{"formula": "α-cristobalite SiO2(101) with 4.9 Si-H per nm²", "case": "etch step (*O)3SiH + HF(g) + NH3(g) → (*O)2SiHF + *OH + NH3(g) (HF breaking the Si-O back bond, with NH3 as the proton's relay), 1.63 nm² cell", "xc": "rev-vdW-DF2//r2SCAN+rVV10", "remark": "not checked against measurements", "total adsorption energy of the two co-adsorbed reactants (negative for exothermic adsorption) [eV]": -0.89, "energy of reaction for infinitely separated reactants and products [eV]": 0.15, "rxn energy (sep. reactants → sep. products, best site found) [eV]": -0.34, "reaction energy from separated reactants to adsorbed products [eV]": -0.45}